DFT results

formula & symmetry & method & remark & formation enthalpy [eV per atom] & observed \\
\hline
B3N2P & No. 44 & rSCAN & doubtful: it includes the strain energy of another functional's geometry & -0.60 & - \\
AgCuIn4 & Cmme & PET-OMat-S (machine-learned potential) & doubtful: it relaxed to a cell whose proportions differ from the given one's by over 8% & 0.00 & - \\
WGeSi & No. 107 & DFT (PBE) & doubtful: it includes the strain energy of another functional's geometry & -0.09 & - \\
L12 lanthanum tristannide & No. 221 & DFT (PBEsol) & - & -0.65 & formation enthalpy -253 kJ/mol (AuCu3 type, 298 K, calorimetry) \\
TaNbN2 & No. 44 & DFT (PBE) & - & -1.17 & - \\
Si3Ge3N8 & No. 6 & DFT (PBEsol) & doubtful & -0.72 & - \\
AlGaNP & No. 31 & DFT (PBEsol) & - & -0.47 & - \\
GaAl3PAs3 & No. 6 & PBEsol+D3 & doubtful: it includes the strain energy of another functional's geometry & -0.42 & - \\
low cristobalite (silicon(IV) oxide) & - & r2SCAN+D3(BJ) & doubtful: it includes the strain energy of another functional's geometry & -3.06 & formation enthalpy -909 kJ/mol (α-cristobalite, 298 K) \\
Co4HfZrSi2Ge2 & Amm2 & WC & - & -0.64 & - \\
Ag8SO3 & F-43m & PBE+D3(BJ) & doubtful: it includes the strain energy of another functional's geometry & 0.00 & - \\
In4Ga2As2PSb3 & No. 5 & WC & doubtful: it includes the strain energy of another functional's geometry & -0.14 & - \\